DFT results

## isolated slab with 5 metal-atom layers built from bulk P21/c HfO₂ in the (010) orientation, nothing adsorbed on either face
r2SCAN+rVV10 results
remark: the same calculation in HSE06 missed its lab check; it may have no barrier to the lower form; only metastable; the k-mesh can miss a band edge
E_vac − E_VBM(bulk) on the side with the higher vacuum level: 8.27 eV
ionisation energy from the bulk band edge (face with the lower vacuum level): 8.19 eV

## Pca2_1 Hf₀.₅Zr₀.₅O₂ (011) slab in vacuum (8 cation layers), polar axis c, Hf and Zr in alternate planes, at +1.5% biaxial strain, bare, faces named by its polarization as cut
one-shot HSE06 on r2SCAN+rVV10 orbitals and geometries results
remark: not checked against measurements; the film left that phase as it relaxed, and what it became depends on the search; the k-mesh can miss a band edge
ionization energy at the positive polar face: 7.02 eV
ionisation energy I of the surface with negative bound charge: 7.01 eV
electron affinity (positive polarization face): 1.56 eV
electron affinity (EA) on the face with negative polarisation charge: 1.56 eV
calculated band gap (counting any surface states): 5.45 eV